We ran r2SCAN ΔSCF on r2SCAN+rVV10 geometries on a C atom (in C8H17N2Ni; bonded to 3 H and C; 1.1 Å above the adsorbate-free surface's top heavy atom) of the adsorbed product of the step O-H* + Ni(iPr-amd)2 → O-Ni(iPr-amd)* + HiPr-amd (iPr-amd = N,N'-diisopropylacetamidinato) on OH-terminated α-cristobalite SiO2(101) bearing 4.9 single Si–OH groups per square nanometer (adsorbate coverage of 0.61 per nm²) (remark: not checked against measurements; the product may have lower forms) and found that its C 1s CLS relative to C coordinated to 4 H in an isolated CH4 molecule is -0.96 eV, its C 1s XPS shift due to initial-state effects, relative to C with 4 bonded H neighbors in CH4 vapor is 0.58 eV and its C 1s final-state shift (screening part only) vs. C bonded to 4 H in CH4(g) is -1.54 eV.
We ran r2SCAN ΔSCF on r2SCAN+rVV10 geometries on a C atom (in C9H17N2Zr; bonded to H, 2 C and Zr; one of 5 alike) of the adsorbed product of the step O-H* + ZrCp(NMe2)3 → O-Zr(C5H5)(NMe2)2* + HNMe2 on hydroxylated monoclinic HfO2 (-111) facet with 2.3 terminal OH and 2.3 μ-OH groups per nm² (adsorbate coverage of 0.76 per nm²) (remark: not checked against measurements; the product may have lower forms) and found that its core-level C 1s binding-energy shift relative to C bonded to H, 2 C and Zr in gaseous ZrCp(NMe2)3 is -0.21 eV, its initial-state part of the C 1s shift (relative to C bonded to H, 2 C and Zr in gaseous ZrCp(NMe2)3) is 0.62 eV and its final-state (screening) part of the C 1s shift (relative to C bonded to H, 2 C and Zr in gaseous ZrCp(NMe2)3) is -0.83 eV.